Calculated properties

[PBE0-D3(BJ)/SMD//B3LYP-D4 with no outer waters] the aqueous conversion of [Ag(C6H5N3)(H2O)3]⁺ (roughly tetrahedral, singlet, ligand bound by 1 ring N, protonated at ring N) to [Ag(C6H5N3)(H2O)2]⁺ (T-shaped, singlet, ligand bound by 1 ring N, protonated at ring N), balanced by liquid water; ligand, in any protonation state: benzotriazole (remark: not checked against measurements; a structure keeps a stray imaginary mode): standard ΔG at 25 °C = -23.3 kJ/mol
[r2SCAN-D4/SMD//B3LYP-D4 with no outer waters] aqueous conversion of [In(H2P2O7)(H2O)5]⁺ (octahedral, singlet, ligand bound by 1 phosphoryl O, protonated at phosphoryl O ×2) to [In(H2P2O7)(H2O)4]⁺ (octahedral, singlet, ligand bound by 2 phosphoryl O, protonated at phosphoryl O ×2), balanced by liquid water; ligand, in any protonation state: pyrophosphate (remark: not checked against measurements): standard ΔG at 25 °C = -5.3 kJ/mol
[LC-ωPBE-D3(BJ)/SMD//B3LYP-D4 with no outer waters] the aqueous conversion of [Sc(H2PO4)(H2O)5]²⁺ (octahedral, singlet, ligand bound by 1 phosphoryl O, protonated at phosphoryl O ×2) to [Sc(H2PO4)(H2O)6]²⁺ (capped trigonal prismatic, singlet, ligand bound by 1 phosphoryl O, protonated at phosphoryl O ×2), balanced by liquid water; ligand, in any protonation state: phosphate (remark: not checked against measurements): standard ΔG at 25 °C = 17.1 kJ/mol
[r2SCAN-D4/SMD//B3LYP-D4 with no outer waters] aqueous conversion of [Cu(NO3)2(H2O)4] (octahedral, doublet, ligand bound by 2 O) to [Cu(NO3)2(H2O)3] (square pyramidal, doublet, ligand bound by 2 O), balanced by liquid water; ligand, in any protonation state: nitrate (remark: not checked against measurements): standard ΔG at 25 °C = -7.6 kJ/mol
[PBE0-D3(BJ)/SMD//B3LYP-D4 with no outer waters] aqueous conversion of [In(C2H7NO)2(H2O)2]³⁺ (distorted octahedral, singlet, ligand bound by 2 alcohol OH and 2 amine N, protonated at coordinated alcohol O ×2) to [In(C2H7NO)2(H2O)4]³⁺ (pentagonal bipyramidal, singlet, ligand bound by 1 alcohol OH and 2 amine N, protonated at alcohol O and coordinated alcohol O), balanced by liquid water; ligand, in any protonation state: ethanolamine (remark: not checked against measurements): standard ΔG at 25 °C = 27.3 kJ/mol
[ωB97M-V/SMD//B3LYP-D4 with 12 explicit outer waters and a learned potential's vibrations] aqueous conversion of [Fe(C6H5O7)(OH)(H2O)2]⁻ (octahedral, sextet, ligand bound by 1 alcohol O and 2 carboxyl O, protonated at carboxyl O) to [Fe(C6H5O7)(OH)(H2O)2]⁻ (octahedral, sextet, ligand bound by 1 alcohol OH and 2 carboxyl O, protonated at coordinated alcohol O), ligand, in any protonation state: citrate (remark: not checked against measurements; unsure by about 10 kJ/mol): standard ΔG at 25 °C = 3.0 kJ/mol
[PBE0-D3(BJ)/SMD//B3LYP-D4 with no outer waters] aqueous conversion of [WO3(OH)]⁻ (tetrahedral, singlet) to [WO2(OH)3]⁻ (trigonal bipyramidal, singlet), atom balance closed with H2O(liq) (remark: not checked against measurements): standard ΔG at 25 °C = 23.8 kJ/mol
[LC-ωPBE-D3(BJ)/SMD//B3LYP-D4 with no outer waters] aqueous conversion of [Cu(C3H6NO2)(H2O)4]⁺ (octahedral, doublet, ligand bound by 1 amine N and 1 carboxyl O) to [Cu(C3H6NO2)(H2O)3]⁺ (square pyramidal, doublet, ligand bound by 1 amine N and 1 carboxyl O), balanced by liquid water; ligand, in any protonation state: L-alaninate (remark: not checked against measurements): standard ΔG at 25 °C = -4.5 kJ/mol
[r2SCAN-D4/SMD//B3LYP-D4 with no outer waters] the aqueous conversion of [Zn(C2H4NO2)(OH)(H2O)3] (octahedral, singlet, ligand bound by 1 amine N and 1 carboxyl O) to [Zn(C2H4NO2)(OH)(H2O)] (tetrahedral, singlet, ligand bound by 1 amine N and 1 carboxyl O), balanced by liquid water; ligand, in any protonation state: glycinate (remark: not checked against measurements): standard ΔG at 25 °C = -10.6 kJ/mol
[LC-ωPBE-D3(BJ)/SMD//B3LYP-D4 with no outer waters] the aqueous conversion of [Cu(C2H5O7P2)(H2O)4]⁻ (distorted square pyramidal, doublet, ligand bound by 1 phosphoryl O, protonated at alcohol O and phosphoryl O) to [Cu(C2H5O7P2)(H2O)2]⁻ (seesaw, doublet, ligand bound by 2 phosphoryl O, protonated at alcohol O and phosphoryl O), balanced by liquid water; ligand, in any protonation state: 1-hydroxyethane-1,1-diphosphonate (remark: not checked against measurements): standard ΔG at 25 °C = -15.3 kJ/mol
[ωB97M-V/SMD//B3LYP-D4 with no outer waters] reaction [TiF2(OH)2(H2O)2] (distorted octahedral, S = 0) → [TiF2(OH)2(H2O)] (trigonal bipyramidal, S = 0) in water, atom balance closed with H2O(liq) (remark: not checked against measurements): standard ΔG at 25 °C = 6.6 kJ/mol
[LC-ωPBE-D3(BJ)/SMD//B3LYP-D4 with no outer waters] the aqueous conversion of [Bi(C2H6O7P2)(H2O)6]⁺ (dodecahedral, singlet, ligand bound by 2 phosphoryl O, protonated at alcohol O and phosphoryl O ×2) to [Bi(C2H6O7P2)(H2O)5]⁺ (pentagonal bipyramidal, singlet, ligand bound by 2 phosphoryl O, protonated at alcohol O and phosphoryl O ×2), balanced by liquid water; ligand, in any protonation state: 1-hydroxyethane-1,1-diphosphonate (remark: not checked against measurements): standard ΔG at 25 °C = -12.4 kJ/mol